Simulation summary

Task: estimate the optB88-vdW result for hafnium tin oxide (HfSnO4) in Cmmm (ε_[100] = -2.4%, uniaxial).
Answer: energy relative to the unstrained cell 7.508 meV/atom and uniaxial stress, positive in tension -8.051 GPa

Task: estimate the DFT (PBE) result for CSi7 in Cm (+0.75% biaxial strain in the (001) plane).
Answer: density of states within about 0.2 eV of the Fermi level 0.047 states/eV per atom

Task: estimate the DFT (PBEsol) result for Ni3Cu3Sn2 intermetallic in Pmm2.
Answer: density of states within about 0.2 eV of the Fermi level 0.545 states/eV per atom

Q: What does HSE06@PBE give for NaLaZr2O6 in Pmma (Pmma order with 33% unlike pairs)?
A: The computed band gap is 5.6 eV.